[r²SCAN] SrSn2P2 (R-3m), (0001) surface: ionization energy = 3.9 eV
[r2SCAN+rVV10] tetragonal SnCdCs₂ (P4₂/m), (001) facet: ionization energy = 1.7 eV
[r2SCAN+rVV10] orthorhombic InCd₂AsS₂ (Cmc2₁), (010) facet: ionization energy = 5.5 eV
[r2SCAN+rVV10] orthorhombic YCa₄AsS₄ (Immm), (150) facet: ionization energy = 3.9 eV
[r²SCAN] monoclinic Ga₈Ge₂O₁₅ (C2/m), (101̄) facet: ionization energy = 5.9 eV
[r2SCAN+rVV10] rhombohedral As₂TeSe₂ (R3̄m), (0001) facet: ionization energy = 5.5 eV
[r²SCAN] orthorhombic Ti₂NiO₅ (Cmcm), (110) facet: ionization energy = 6.2 eV
[r2SCAN+rVV10] tetragonal AlInP₂ (I4̄2d), (110) facet: ionization energy = 5.8 eV
[r2SCAN+rVV10] monoclinic Se₈S (C2), (100) facet: ionization energy = 5.3 eV
[r²SCAN] monoclinic MoPb₃O₆ (P2₁/m), (001) facet: ionization energy = 6.9 eV
[r²SCAN] CsAuGe2Cl6 (Pa-3), (100) surface: ionization energy = 7.2 eV
[r2SCAN+rVV10] Cd2Se3S (Pc), (010) surface: ionization energy = 5.2 eV
[r²SCAN] BAs (P63mc), (11-20) surface: ionization energy = 5.3 eV
[r²SCAN] rhombohedral In₅Lu₅Te₈Se₂ (R3̄m), (0001) facet: ionization energy = 3.3 eV
[r2SCAN+U+rVV10] CuTaCOF6 (P213), (100) surface: ionization energy = 7.8 eV
[r2SCAN+rVV10] rhombohedral AlYH₆ (R3̄m), (112̄0) facet: ionization energy = 5.9 eV